First-principles data

[r2SCAN on r2SCAN+rVV10 geometries] clean Ir(111) surface, Si atom (in Cl2Si; bonded to 2 Cl, and to 3 Ir of the surface) of reacted SiH2Cl2 (split into Cl2Si (on Ir) and 2 × H (on Ir)), coverage 0.98 × 10¹⁴ cm⁻² (remark: other products may be lower): Bader charge on Si in the ground state = 2.25 e, QTAIM charge of Si in the presence of the core hole, including the hole's charge = 1.10 e, Bader electrons gained by the adsorbate upon core-hole creation (overestimates the charge transfer) = 1.71
[r2SCAN+rVV10//rev-vdW-DF2] elementary step NH* → H* + N* on the Ru/Si-terminated (110) surface of RuSi in the CsCl structure (remark: the same calculation in rev-vdW-DF2 missed its lab check): E_a from the adsorbed reactant = 1.50 eV
[GGA-PBEsol] Ni_ML/Ru(0001) (pseudomorphic) (remark: the added element's arrangement is assumed): ε_d − E_F of surface-layer Ni = -1.23 eV
[r²SCAN] monoclinic HfO2 in P21/c, Te on O's site, on the O site with 4 Hf neighbours at a mean 2.20 Å, net spin 0 μB at charge +6 and 1 μB at charge +5 (remark: it has rearranged away from the named sites; one charge is never the lowest (negative U); an unsure charge correction; this method missed its lab check): E(6+/5+) - E_VBM = 0.64 eV, E_CBM - E(6+/5+) = 3.94 eV
[HSE06 on r2SCAN geometries] amorphous oxide with a metal composition of In:Ga:Zn = 2:1:3, O atom (bonded to 2 In and 2 Zn at 2.13 to 2.25 Å), defect-free quenched configuration #2 (remark: such values missed their lab check; a learned potential made the glass): ¹⁷O NMR quadrupolar coupling parameter C_Q = 3.25 MHz
[HSE06 on r2SCAN geometries] am-InGaZnO4, In atom (neighbours O at 2.05, 2.11, 2.15, 2.17 and 2.20 Å; nearest metal Zn at 3.01 Å; 2.26 Å from the defect) at an O vacancy (charge +2; the missing O was bonded to 2 In, 1 Ga and 1 Zn; nearest metals In at 2.3 Å, In at 2.3 Å, Zn at 2.5 Å, Ga at 2.9 Å and Ga at 3.2 Å) (remark: such values missed their lab check, which had only other elements; a learned potential made the glass): nuclear quadrupole interaction constant C_Q(¹¹⁵In) = 345 MHz, quadrupole asymmetry parameter η = 0.60
[optB88-vdW//rev-vdW-DF2] SiH3SiH2SiH2 adsorbed on (112)-oriented, Si-terminated tetragonal MoSi2 after predeposition of 16.9 Si atoms per nm², 1.24 nm² surface supercell (remark: the same calculation in rev-vdW-DF2 missed its lab check on clean surfaces; the surface itself rearranges; the layer rearranges into a lower form than its reference; the layer has a lower arrangement that the search missed): E_form using SiH4 gas and H2 gas as references = -1.09 eV, shift in adsorption energy vs. the clean surface (positive if weaker) = -0.04 eV
[rev-vdW-DF2//r2SCAN+rVV10] alpha-cristobalite SiO2 (101) surface, single silanol coverage 4.9 /nm², reaction O-H* + HfCp(NMe2)3 → O-Hf(NMe2)3* + CpH (first ligand exchange), surface cell area 1.63 nm² (remark: not checked against measurements; other bonds change too): net reaction energy including product desorption, from separated reactants to separated products = -1.93 eV, reaction energy ΔE, separated reactants → adsorbed products (before desorption) = -1.42 eV
[LDA] GaN (wurtzite), Dy content 8.33% of cation sites, no applied stress, one SQS realization with cell contents Ga44Dy4N48 (remark: not checked against measurements): cell length a = 3.205 Å, lattice constant c = 5.176 Å
[HSE06 on r2SCAN geometries] gallium zinc oxide (amorphous, 1 Ga per 1 Zn), Zn atom (neighbours O at 2.00, 2.01, 2.02, 2.19 and 2.45 Å; H at 1.72 Å; nearest metal Ga at 2.95 Å; 1.72 Å from the defect) at interstitial H (charge 0; as H on metal; nearest metals Zn at 1.7 Å, Zn at 1.8 Å, Ga at 3.2 Å, Ga at 3.3 Å and Ga at 3.3 Å) (remark: a learned potential made the glass; the structure isn't a minimum in HSE06; this form is never the stable one in HSE06): integrated s spin density within the atom's PAW sphere = -0.008 electrons, p component of the local spin magnetization in the PAW sphere = 0.003 electrons, d-projected spin population within the atomic PAW sphere = 0.081 electrons
[ωB97M-V//ωB97X-D3(BJ)] gaseous SiH2Ph, name: dihydrido(phenyl)silicon: ΔE for cation relaxation from the neutral equilibrium structure = -0.77 eV, energy change on structural relaxation of the anion after vertical electron attachment = -0.44 eV
[r2SCAN+rVV10] amorphous carbon-doped silicon oxide (SiCOH) with a methyl/Si molar ratio of one third (represented by Si30C10O55H30), reaction Si-CH3 + HCl → Si-Cl + CH4 of one molecule with one Si-CH3 bond, one representative 1.83 Å Si–C bond, first shell of attacked Si: 3 O + 1 C, of leaving C: 3 H + 1 Si at 110°, 110° and 112° from the bond, values for the reacted structure (remark: the glass is a bond-switching model): Si–Cl distance (attacked atom to the molecule's Cl) = 2.03 Å